{"compound": "Sc2FeRuIn2", "space_group": "Amm2", "system": "+3.6% uniaxial strain along [100], other dimensions held", "method": "r²SCAN", "energy relative to the unstrained cell [meV/atom]": 14.93, "uniaxial stress, positive in tension [GPa]": 7.210}
{"compound": "tetragonal GaAlP2", "space_group": "P-4m2, No. 115", "system": "pressure: 4.5 GPa", "method": "PET-MAD-S 1.6 (machine-learned potential)", "mean lattice thermal conductivity at 300 K [W/(m K)]": 58.52, "lattice thermal conductivity across the c axis at 300 K [W/(m K)]": 62.82, "lattice thermal conductivity along the c axis at 300 K [W/(m K)]": 49.91, "mean lattice thermal conductivity at 300 K with a single isotope of each element [W/(m K)]": 60.21}
{"compound": "NaO2Cl", "space_group": "C2/c", "system": "+0.5% uniaxial strain along [001]", "method": "r²SCAN+D3(BJ)", "remark": "without LO-TO splitting", "highest zone-center phonon frequency [cm-1]": 844}
{"compound": "antifluorite Mg2C", "system": "(110) biaxial strain, ε = +1.5%", "method": "r²SCAN+D4", "energy relative to the unstrained cell [meV/atom]": 4.239, "mean in-plane stress, positive in tension [GPa]": 3.328}
{"compound": "tetragonal RuPdNi2Si2", "space_group": "P4mm, No. 99", "method": "PBEsol", "calculated band gap [eV]": 0.00}
{"compound": "tetragonal Ti2NiAl8", "space_group": "P4/mmm, No. 123", "system": "at the lattice parameters of Zr2NiAl8", "method": "PBEsol", "resistivity from phonons at 300 K (in the basal plane) [μΩ cm]": 29.54, "resistivity from phonons at 300 K (along c) [μΩ cm]": 55.05, "electron-phonon coupling constant λ": 0.442, "electrons' mean free path at 300 K [nm]": 4.795}
{"compound": "tetragonal BaCaGa", "space_group": "I4mm, No. 107", "method": "rMS-RPBEl", "volume [Å³/atom]": 37.3}
{"compound": "alpha-PtO2", "space_group": "P-3m1, No. 164", "method": "LDA+U", "remark": "doubtful: it relaxed to a cell whose proportions differ from the given one's by over 8%", "volume [Å³/atom]": 10.8}
{"compound": "monoclinic LiAg2NbSe2S2", "space_group": "P2, No. 3", "method": "optB88-vdW", "remark": "doubtful", "mean electron effective mass [m_e]": 1.18}
{"compound": "tetragonal CsCd4As3", "space_group": "P4/mmm, No. 123", "method": "M08-HX", "calculated band gap [eV]": 2.72}
{"compound": "rhombohedral Pb3Sn2S4Se", "space_group": "R3m, No. 160", "system": "(0001) biaxial strain, ε = +1.6%", "method": "PBEsol", "volume [Å³/atom]": 25.7}
{"compound": "MgPd2", "space_group": "Fd-3m", "method": "optB86b-vdW", "volume [Å³/atom]": 16.9}
{"compound": "FrRbKH3", "space_group": "C2/m", "method": "PBEsol", "mean electronic relative permittivity": 3.261, "long-wavelength refractive index (mean over directions)": 1.806}
{"compound": "hexagonal Y2PtPdP2", "space_group": "P-6m2, No. 187", "method": "PET-OMat-S (machine-learned potential)", "volume [Å³/atom]": 19.1}
{"compound": "Ga4BP5", "space_group": "I-4m2", "method": "PBEsol", "hole mass (harmonic mean over directions) [m_e]": 0.228, "shear modulus (Hill average) [GPa]": 60.55, "Young's modulus (Hill average) [GPa]": 150.1, "elastic constant C11 [GPa]": 181.8, "elastic constant C12 [GPa]": 36.00}
{"compound": "monoclinic SrCaSe4", "space_group": "C2, No. 5", "method": "HSE06", "density [g/cm³]": 4.426, "mean distance to the nearest neighbour [Å]": 2.633, "mean distance from Sr to its 8 nearest neighbours [Å]": 3.190, "mean distance from Ca to its 8 nearest neighbours [Å]": 3.084}